Calculated properties

| compound | symmetry | functional | cell volume per atom [Å³/atom] |
|---|---|---|---|
| TiW | Cmmm | LDA | 15.2 |